| crystal | case | method | remark | result |
|---|---|---|---|---|
| bare β-Ga2O3(010) | surface Ga atom (bonded to 3 O, and to O of the adsorbate; 0.1 Å below the adsorbate-free surface's top heavy atom; Ga-O 1.81 to 1.87 Å, Ga-adsorbate O 1.87 Å) beside reacted acetic acid (split into C2H3O2 (on Ga) and H (on O)), coverage 0.73 per nm² | r2SCAN ΔSCF on r2SCAN+rVV10 geometries | its lab check passed, but had no case like this; the surface is metastable, as it has a lower form; other products may be lower | ΔBE(Ga 2p3/2) vs. the substrate peak 0.75 eV; initial-state contribution to the Ga 2p3/2 core-level shift relative to the substrate peak 0.60 eV; screening component of the substrate-referenced gallium 2p3/2 binding-energy shift 0.15 eV |
| pristine β-Si3N4(0001) | Ga atom (bonded to 3 N of the surface) of reacted GaMe3 (split into Ga (on N) and 3 × CH3 (on Si)), θ = 0.67 nm⁻² | HSE06 ΔSCF on r2SCAN+rVV10 geometries | not checked against measurements; the surface is metastable, as it has a lower form; other products may be lower | Ga 2p3/2 BE shift vs. Ga with 3 C neighbors in gaseous Me3Ga 0.85 eV |
| a-InGaZnO4 (6.9 OH/nm²) | surface Ga atom (bonded to 4 O; 1.6 Å below the adsorbate-free surface's top heavy atom) beside the adsorbed product of the step O-H* + O-GaMe2* → (O)2GaMe* + CH4 (earlier: GaMe3 binds at O-H and loses Me as CH4), θ = 0.86 nm⁻² | PBEsol ΔSCF on r2SCAN+rVV10 geometries | its lab check passed, but had no case like this; one small patch, and a learned potential made the glass; the surface is metastable, as it has a lower form; the product may have lower forms | ΔBE(Ga 2p3/2) vs. the substrate peak 0.28 eV |
| bare Cu(111) | Ga atom (bonded to 3 C, and to 3 Cu of the surface) of intact adsorbed GaEt3, coverage 1.14 per nm² | PBEsol ΔSCF on r2SCAN+rVV10 geometries | not checked against measurements | core-level Ga 2p3/2 binding-energy shift (relative to Ga bonded to 3 C in gaseous GaEt3, after adding the adsorbate-free surface's work function) -2.25 eV |
| bare Ru(0001) | Ga atom (in C2H5Ga; bonded to C, and to 3 Ru of the surface) of reacted GaEt3 (split into C2H5Ga (on Ru) and 2 × C2H5 (on Ru)), coverage 0.99 per nm² | RPBE ΔSCF on r2SCAN+rVV10 geometries | not checked against measurements; other products may be lower | core-level Ga 2p3/2 binding-energy shift (relative to Ga bonded to 3 C in gaseous GaEt3, after adding the adsorbate-free surface's work function) -1.78 eV |
| uncovered (111) face of CoSi2 with a terminal silicon–cobalt–silicon trilayer | Ga atom (in C4H10Ga; bonded to 2 C, and to Co and Si of the surface) of reacted GaEt3 (split into C4H10Ga (on Co and Si) and C2H5 (on Si)), θ = 0.91 nm⁻² | PBEsol ΔSCF on r2SCAN+rVV10 geometries | not checked against measurements; other products may be lower | core-level Ga 2p3/2 binding-energy shift (relative to Ga bonded to 3 C in gaseous GaEt3, after adding the adsorbate-free surface's work function) -1.61 eV |
| clean α-Al2O3(0001) surface | Ga atom (bonded to 3 C, and to O of the surface) of intact adsorbed GaEt3, θ = 0.73 nm⁻² | HSE06 ΔSCF on r2SCAN+rVV10 geometries | not checked against measurements; at best metastable, as a reacted form is lower | core-level Ga 2p3/2 binding-energy shift (relative to Ga bonded to 3 C in gaseous GaEt3) -0.39 eV |
| GaN(0001), with H on three in four of the top Ga atoms | surface Ga atom (bonded to 3 N; 0.5 Å below the surface's top heavy atom; one of 3 alike) | PBEsol ΔSCF on r2SCAN+rVV10 geometries | its lab check passed, but had no case like this; the slab has an unscreened polarization field; the slab's own field lowers the top's lines by roughly 0.2 eV against the substrate's | ΔBE(Ga 2p3/2) vs. the substrate peak 0.64 eV |
| amorphous SiO2 with 4.1 Si-CH3 groups/nm² | Ga atom (in C2H6Ga; bonded to 2 C, and to O of the surface) of reacted GaMe3 (split into C2H6Ga (on O) and CH3 (on Si)), θ = 0.69 nm⁻² | HSE06 ΔSCF on r2SCAN+rVV10 geometries | not checked against measurements; one small patch, and a learned potential made the glass; other products may be lower | Ga 2p3/2 BE shift vs. Ga with 3 C neighbors in gaseous Me3Ga 0.05 eV |
| pristine iridium (111) substrate | Ga atom (in CH3Ga; bonded to C, and to 3 Ir of the surface) of reacted GaMe3 (split into CH3Ga (on Ir) and 2 × CH3 (on Ir)), θ = 0.98 nm⁻² | PBEsol ΔSCF on r2SCAN+rVV10 geometries | not checked against measurements; other products may be lower | core-level Ga 2p3/2 binding-energy shift (relative to Ga bonded to 3 C in gaseous GaMe3, after adding the adsorbate-free surface's work function) -1.31 eV |
| pristine molybdenum (110) substrate | Ga atom (in C2H6Ga; bonded to 2 C, and to 4 Mo of the surface) of the adsorbed product of the step GaMe3 → GaMe2* + Me*, θ = 0.89 nm⁻² | PBEsol ΔSCF on r2SCAN+rVV10 geometries | not checked against measurements; the product may have lower forms | core-level Ga 2p3/2 binding-energy shift (relative to Ga bonded to 3 C in gaseous GaMe3, after adding the adsorbate-free surface's work function) -2.29 eV |
| gaseous tris(dimethylamido)gallium (Ga(NMe2)3) | Ga atom (bonded to 3 N), isolated-molecule calculation | HSE06 ΔSCF on r2SCAN+rVV10 geometries | its lab check passed, but lacked some of these elements | Ga 2p3/2 BE shift vs. Ga with 3 C neighbors in gaseous Me3Ga -0.45 eV |
| pristine rhodium (111) substrate | Ga atom (in C2H5Ga; bonded to C, and to 3 Rh of the surface) of reacted GaEt3 (split into C2H5Ga (on Rh) and 2 × C2H5 (on Rh)), θ = 1.01 nm⁻² | RPBE ΔSCF on r2SCAN+rVV10 geometries | not checked against measurements; other products may be lower | core-level Ga 2p3/2 binding-energy shift (relative to Ga bonded to 3 C in gaseous GaEt3, after adding the adsorbate-free surface's work function) -1.55 eV |
| hydroxylated (0001) slab of wurtzite ZnO (bridging OH: 5.6 nm⁻²) | Ga atom (in C2H6Ga; bonded to 2 C, and to 2 O of the surface) of the adsorbed product of the step O-H* + GaMe3 → O-GaMe2* + CH4, θ = 0.92 nm⁻² | r2SCAN ΔSCF on r2SCAN+rVV10 geometries | not checked against measurements; the slab has an unscreened polarization field; the product may have lower forms | Ga 2p3/2 BE shift vs. Ga with 3 C neighbors in gaseous Me3Ga -3.45 eV; initial-state part of the Ga 2p3/2 shift (relative to Ga bonded to 3 C in gaseous GaMe3) -2.32 eV; final-state (screening) part of the Ga 2p3/2 shift (relative to Ga bonded to 3 C in gaseous GaMe3) -1.13 eV |
| bare Si(100), with buckled dimers (p(2×2)) | Ga atom (in C2H6Ga; bonded to 2 C, and to Si of the surface) of reacted GaMe3 (split into C2H6Ga (on Si) and CH3 (on Si)), coverage 0.85 per nm² | PBEsol ΔSCF on r2SCAN+rVV10 geometries | not checked against measurements; other products may be lower | Ga 2p3/2 BE shift vs. Ga with 3 C neighbors in gaseous Me3Ga -1.14 eV |